{"compound": "MnPt4Co2Ni2", "space_group": "Immm, orthorhombic", "method": "r²SCAN", "formation energy [eV per atom]": -0.20}
{"compound": "Hf2VTe6", "space_group": "C2/m, monoclinic", "method": "HSE06+D3(BJ)", "net magnetic moment [μB per atom]": 0.20}
{"compound": "GeO2", "space_group": "Ima2, orthorhombic", "method": "r²SCAN0", "computed widest gap near the Fermi level [eV]": 6.861, "computed gap between filled and empty levels [eV]": 6.861, "expt.": "GeO2 (rutile, P42/mnm): band gap 4.68 eV"}
{"compound": "La5Ru2Sn", "space_group": "Fmmm", "system": "Zr substituting for La (4-fold site), 1 in 20", "method": "HSE06", "remark": "doubtful: it includes the strain energy of another functional's geometry", "substitution energy [eV]": 0.44}
{"compound": "HgZnSSe", "space_group": "P2221", "system": "(110) surface, 4.1 Å film", "method": "AM05", "electron affinity [eV]": 3.43}
{"compound": "TaNbWMo3(100) surface", "space_group": "P21/m, monoclinic", "system": "13.5 Å film", "method": "r²SCAN", "remark": "doubtful", "density of states within about 0.2 eV of the Fermi level [states/eV per atom]": 0.612}
{"compound": "Ti3Mo2", "system": "film, in (0001) orientation,, about 9 Å thick ({111} on the underlying cubic axes), with V for the outermost Ti", "method": "PBEsol+SOC", "density of states within about 0.2 eV of the Fermi level [states/eV per atom]": 1.166, "largest spin moment on one atom [μB]": 0.961, "largest orbital moment on one atom, in size [μB]": 0.025}
{"compound": "Cs4HCl2Br", "space_group": "P2/m, monoclinic", "system": "neutral missing cesium atom (V_{Cs}) (next to 2 Br, 3 Cl and 1 H), 32-atom cell", "method": "r²SCAN", "mean outward shift of the defect site's first shell of neighbours [Å]": 0.192, "largest shift of a host atom [Å]": 0.338}
{"compound": "Mn4GaGe3", "space_group": "R3, rhombohedral", "system": "neutral germanium-on-gallium antisite (Ge_{Ga}), 32-atom cell, from the pure elements", "method": "MACE-MPA-0 (machine-learned potential)", "formation energy [eV]": -0.11}
{"compound": "CdIn2O4", "space_group": "I41/amd, tetragonal", "system": "substitutional copper on the cadmium site (Cu_{Cd}), 1 in 4", "method": "HSE06", "computed widest gap near the Fermi level [eV]": 2.403, "computed gap between filled and empty levels [eV]": 2.403, "net spin moment of the cell [μB]": 1, "largest spin moment on one atom [μB]": 0.815}
{"compound": "Ti9In2GaN3", "space_group": "P-3m1, trigonal", "method": "HSE06", "remark": "doubtful: it includes the strain energy of another functional's geometry", "formation energy [eV per atom]": -0.94}
{"compound": "Mg4IrPtSi2", "space_group": "P-6m2, hexagonal", "method": "r²SCAN", "volume [Å³ per atom]": 16.7}
{"compound": "YSeO3F(001) surface", "space_group": "P21/c, monoclinic", "system": "7.0 Å film", "method": "HSE06", "ionization potential [eV]": 7.43}
{"compound": "In3GaPSb3(010) surface", "space_group": "Cm, monoclinic", "system": "11.1 Å film", "method": "GAM", "ionization potential [eV]": 4.65}
{"compound": "ZnAlGaSeTe3", "space_group": "P1, triclinic", "method": "PET-OMat-S (machine-learned potential)", "volume [Å³ per atom]": 30.0}
{"compound": "Hf2TiSnTe6S2", "space_group": "P2/m, monoclinic", "method": "SOGGA", "remark": "doubtful: it includes the strain energy of another functional's geometry", "formation energy [eV per atom]": -0.72}